DFT results

According to MACE-MPA-0 (machine-learned potential), Mg<sub>3</sub>Au<sub>2</sub>In<sub>2</sub>Ge<sub>2</sub> (magnesium gold indium germanide) (space group Cm, monoclinic) has a Θ<sub>D</sub> (elastic) of 143.2 K.